Compound, Space group, Case, Functional, Remark, Result
otherwise Cl-covered Si(001)-2×1, -, "reaction SnH4(g) → SnH3* + H* (dissociative adsorption) at the two atoms of one dimer (bare Si and bare Si), 2.36 nm² cell", r2SCAN+rVV10, not checked against measurements, ΔE_ads of the pre-reaction complex (negative when bound) -0.91 eV; reaction energy relative to the separated reactants -2.76 eV
O vacancy in the vicinity of the a-In3GaZn2O8/a-HfO2 interface, -, "0.4 Å into the amorphous HfO2 from interface 1, at a site bonded to 2 Hf + 1 In + 1 Zn", HISS, one site in one model; includes a wider rearrangement of the stack; not converged with the cell's size; a lower structure may be missing; the same calculation in HSE06 missed its lab check, defect effective U parameter centered on charge state +1 -0.88 eV
3C-SiC, "F-43m, No. 216", "La hopping between interstitial positions, path: the lowest for long-range travel, charge +3", DFT-PBEsol, not checked against measurements, "lowest eigenvalue of the saddle-point elastic dipole tensor relative to the orientation-averaged ground state (positive for lattice expansion) -15.2 eV; intermediate principal value of the saddle-point elastic dipole tensor relative to the orientation-averaged ground state (positive = expansive) 7.4 eV; maximum eigenvalue of the elastic dipole difference P_saddle − ⟨Pgs⟩, with ⟨ ⟩ the average over orientations (positive = expansive) 11.0 eV"
wz-AlN with a cation-site Er concentration of 50%, -, "stress-free, one quasi-random Al24Er24N48 cell, uniform polarization reversal through the layered hexagonal structure", DFT-PBEsol, the same calculation in r2SCAN+rVV10 missed its lab check; real films switch at far lower fields, "intrinsic coercive field from max. dE/dP along the path, forward switching 11.3 MV/cm; intrinsic coercive field from the maximum slope of the switching path, backward 11.6 MV/cm"
coherent rutile TiO2/GeO2 multilayer with periodic (001) stacking, -, "3 and 3 cation planes in turn, stress-free, space group Amm2", DD-PBE0 on r2SCAN+rVV10 geometries, not checked against measurements, theoretical bandgap energy 3.5 eV
amorphous SiO2 surface with OH at an areal density of 4.1 nm⁻², -, "surface O atom (bonded to Si, and to Si of the adsorbate; 0.4 Å below the adsorbate-free surface's top heavy atom) beside the adsorbed product of the step O-H* + Si2Cl6 → O-Si(SiCl3)Cl2* + HCl (SiCl3 = trichlorosilyl), coverage 0.69 per nm²", r2SCAN ΔSCF on r2SCAN+rVV10 geometries, "its lab check passed, but had no case like this; one small patch, and a learned potential made the glass; the surface is metastable, as it has a lower form; the product may have lower forms", O 1s XPS peak position on a binding-energy scale zeroed at the adsorbate-free surface's vacuum level and calibrated with one measured line 538.29 eV; O 1s binding energy shift relative to the substrate peak 0.09 eV; initial-state O 1s chemical shift referenced to the substrate signal 0.25 eV; core-hole screening contribution to the O 1s BE shift relative to the substrate signal -0.16 eV
O vacancy with added NH near the a-SiO2/a-InGaZnO4 interface, -, 0.8 Å into the amorphous InGaZnO4 from interface 1, TASK, one site in one model; a metastable level in HSE06; includes a wider rearrangement of the stack; the same calculation in HSE06 missed its lab check, Fermi level above the amorphous InGaZnO4 VBM at which charge states +2 and +1 have equal formation energy 0.67 eV
elementary step AlH(CH3)2* + RhF6* → AlH(CH3)2F* + RhF5* on Al/Rh-terminated RhAl(110), -, -, rev-vdW-DF2, "this method missed its lab check; a bond is so stretched that an adsorbate may be little more than its pieces; only an estimate, as no saddle converged", activation energy Ea (reference: reactants adsorbed separately) 0.11 eV
ZnF2 on Rh(111), -, -, rev-vdW-DF2, "this method missed its lab check on binding energies; some starts fell apart, so it may be short-lived", Gibbs adsorption energy within the harmonic approximation at 200 °C and 10 Pa -0.24 eV; Gibbs adsorption energy within the harmonic approximation at 300 °C and 10 Pa -0.03 eV; Gibbs adsorption energy within the harmonic approximation at 400 °C and 10 Pa 0.17 eV
NbAs, "I41md, No. 109", "freestanding 1.18 nm (001) film, 8 atomic layers, unlike faces with the top one Nb-terminated, with 8.3 O atoms/nm² adsorbed in an ordered layer on the top face", DFT-r2SCAN, "not checked against measurements; for the clean film: magnetic here, unlike the bulk, perhaps spuriously", "adsorption energy per O atom relative to ½ O2 (negative = bound, no ZPE) -4.07 eV"
gaseous Ni(MeCp)⁺, -, "triplet, cation of: (methylcyclopentadienyl)nickel", PBE0-D3(BJ)//ωB97X-D3(BJ), "the singlet is spin-contaminated, so the true gap is probably about twice this; a ground state's spin is unsure", ΔE(triplet → singlet) excluding zero-point energy 0.34 eV
amorphous Si3N4 bearing 4.3 fluorine atoms and 4.3 NH groups per square nanometer, -, "MoF6 adsorbed, 1.16 nm² cell", r2SCAN+rVV10, one patch of a glass that a learned potential made; the slab has a lower form, "d(F_ads–Si_surf), shortest 1.85 Å; d(Mo_ads–N_surf), shortest 2.26 Å; d(F_ads–H_surf), shortest 1.98 Å; maximum Mo-F bond elongation upon adsorption 17 %; Q_Bader(adsorbate) -0.44 e"
the gas-phase dissociation YF3 → YF2 + F, -, -, CCSD(T)//ωB97X-D3(BJ), not checked against measurements, bond dissociation energy D_0 6.70 eV
"Al on the Hf sublattice at the 180° domain boundary on (010) in polar orthorhombic Hf0.5Zr0.5O2 (Pca2_1, No. 29)", -, "with the tetragonal pattern reversed and the polar layers in register, which is locally Pbca, cations ordered in planes that alternate along c, at +1% biaxial strain across the polar axis, charge -1, defect at (0, 0, 0) of the non-polar parent's cell, one defect per 53 Å² of wall", HSE06 on r2SCAN+rVV10 geometries, "not checked against measurements; uncorrected for its images' field, which can attract the wall", "binding energy of the defect to the domain wall, positive for attraction 0.001 eV; magnitude of the defect energy difference between the two domains 0.001 eV"
reaction Co(CO)2(NO)(g) + e⁻ → Co(CO)2⁺(g) + NO(g) + 2e⁻, -, -, PBE0-D3(BJ)//ωB97X-D3(BJ), not checked against measurements, thermodynamic threshold (T = 0 K) 8.65 eV
a free-standing (-101) film of 8 cation layers cut from monoclinic (P21/c) Hf0.5Zr0.5O2, -, "Hf and Zr in alternate planes, with 1 × (3 O replaced by 2 N) on each face per 35 Å² cell", r2SCAN+rVV10, not checked against measurements; the k-mesh can miss a band edge, VBM depth below the mean vacuum level of the two faces 6.40 eV; electron affinity referenced to the mean vacuum level of the two surfaces 2.52 eV; theoretical bandgap energy (counting any surface states) 3.9 eV
gaseous HfBr(NMe2)3, -, -, PBE0-D3(BJ), -, permanent electric dipole moment 3.23 D; energy of the highest occupied molecular orbital -6.46 eV; theoretical ΔE_HOMO-LUMO 6.08 eV; zero-point vibrational energy 643.3 kJ/mol; standard molar entropy at 298 K 568 J/(mol K); calculated harmonic wavenumber of the strongest IR absorption band 2977 cm⁻¹
"Al2O3(0001) (α phase, clean surface)", -, "surface Al atom (bonded to 3 O, and to Cl of the adsorbate; 0.4 Å above the adsorbate-free surface's top heavy atom; one of 3 alike) beside intact adsorbed ZrCl4, coverage 0.73 per nm²", HSE06 ΔSCF on r2SCAN+rVV10 geometries, "its lab check passed, but had no case like this", Al 2p3/2 binding energy shift relative to the substrate peak 0.47 eV
dissociation of adsorbed SiH2I2 into adsorbed SiH2I and I on the Co/Si-terminated CoSi(100) surface, -, -, rev-vdW-DF2, this method missed its lab check; it probably has a faster way to split, apparent activation energy relative to the gas-phase reactant -2.40 eV
clean (100) surface of TiN, -, "N atom (bonded to 2 C and Zr) of intact adsorbed Zr(NMe2)4, coverage 0.86 per nm²", PBEsol ΔSCF on r2SCAN+rVV10 geometries, "its lab check passed, but had no case like this; the hole is probably overscreened in this small cell; a charge-transfer final state, so the main line may lie higher", "binding energy of the N 1s photoemission line (zero at the Fermi level, calibrated using one measured line) 398.73 eV; N 1s binding energy shift relative to the substrate peak 1.30 eV"
"fluorinated (010)-oriented beta-phase Ga2O3, fluorine areal density 11.6×10¹⁴ cm⁻²", -, "ligand transfer F* + Sn(acac)2 → acac* + SnF(acac), which hands acac to a top Ga atom (originally bonded to 3 F and 2 O), 1.37 nm² cell", HSE06-D3(BJ)//r2SCAN+rVV10, "not checked against measurements; the surface is metastable, as it has a lower form", "ΔEr from isolated reactants to desorbed products -1.14 eV; ΔE (separated reactants → separated products, most stable surface structure found) -1.31 eV"
"MoS2 (5 ML, layer sequence AbA BcB AbA BcB AbA)", -, "sites lettered from the bottom, anions in capitals", r2SCAN+rVV10, not checked against measurements, areal binding energy per interlayer interface 22.13 meV Å⁻²
reaction cyclo[CCCHCHCHCH]* → CHCHCHCHCC* on Si-terminated tetragonal WSi2(112), -, -, harmonic transition-state theory on r2SCAN+rVV10//rev-vdW-DF2, the same calculation in rev-vdW-DF2 missed its lab check on barriers; the surface itself rearranges, lg(k_fwd/s⁻¹) at 200 °C -4.1; lg(k_fwd/s⁻¹) at 300 °C -1.1; lg(k_fwd/s⁻¹) at 400 °C 0.9; log10(k_rev/s⁻¹) at 300 °C 4.6
gas-phase dissociative ionization e⁻ + SiH2(NEt2) → SiH2⁺ + NEt2 + 2 e⁻, -, -, PBE0-D3(BJ)//ωB97X-D3(BJ), not checked against measurements, thermodynamic threshold (T = 0 K) 11.95 eV